When a neutral Mg-site vacancy (V(Mg)) (4-fold site) in PdMg2O4 (Imma, No. 74) (56-atom supercell) is calculated with RS-DDH, the theoretical gap between filled and empty levels is 1.527 eV, the net spin moment of the cell is 2 μB and the largest spin moment on one atom is 0.716 μB.
We ran DFT-PBEsol on neutral interstitial Mn (Mn(i)) in MnSrTeO6 (P312, No. 149) (27-atom supercell) (remark: doubtful: the moment doesn't fit the electron count, so bands are partly filled on this k-mesh) and found that its net spin moment of the cell is 14.89 μB and its largest spin moment on one atom is 3.621 μB.
We ran DFT-HSE06 on a neutral Ge-on-V antisite (site 1 of 5) in V12RuGe3 (Pmmm) (32-atom cell, from the pure elements) (remark: doubtful: it includes the strain energy of another functional's geometry) and found that its formation energy is 0.2 eV.
We ran mBEEF on Co2SmB2 (I4/mmm, No. 139) (remark: doubtful: it includes the strain energy of another functional's geometry) and found that its formation energy is -0.3 eV/atom.
We ran DFT-HSE06 on the (10-11) surface plane of CoIr (P-3m1, No. 164) (8.8-Å-thick slab) and found that its magnetic moment is 1.2 μB/atom.
When Sc4SbBi3 (P2/c) is calculated with DFT-HSE06, the theoretical band gap is 0.0 eV.
We ran PET-MAD-S 1.6 (machine-learned potential) on the (11-20) surface of PtAu3 (P-6m2) (4.2 Å film) and found that its surface energy is 1.3 J/m2.
We ran DFT-r2SCAN on the (101) surface of Sc5Ru4In (P4/mmm) (9.4 Å film) (remark: doubtful) and found that its density of states within about 0.2 eV of the Fermi level is 0.775 states/eV per atom.